1. otherwise H-covered Si(001)-2×1, reaction SiH2Cl2(g) → SiHCl2* + H* (dissociative adsorption) at the two atoms of one dimer (bare Si and bare Si), 2.36 nm² cell: r²SCAN+rVV10 (remark: not checked against measurements) adsorption energy prior to reaction, negative for binding -0.35 eV, reaction energy from separated reactants to product -2.48 eV